Crystal & Symmetry & Theory & Mean bond length between the Bi site and its 6 nearest neighbours [angstrom] \\
\hline
monoclinic BiCa$_2$O$_6$Sb & #12 & hybrid DFT (HSE06) & 2.336 \\
BiLiNa$_{3}$Cs$_{2}$As & Pm, monoclinic & hybrid DFT (HSE06) & 3.155 \\
monoclinic BiBr$_2$Ca$_4$P & #10 & DFT (r2SCAN) & 3.050 \\